When the reaction HfCl4 → HfCl3* + Cl* at a full inhibitor layer of bis(dimethylamino)dimethylsilane (bound by SiMe2(NMe2)2 → SiC4H12N* + C2H6N*; 1.1 per nm²) on clean (100)-oriented TiN surface (1.78 nm² supercell) is calculated with optB88-vdW//r2SCAN+rVV10 (remark: not checked against measurements), the apparent barrier (transition state vs. separated reactants) is -2.09 eV and the E_TS(inhibited) − E_TS(uninhibited), each at its best site is -0.25 eV.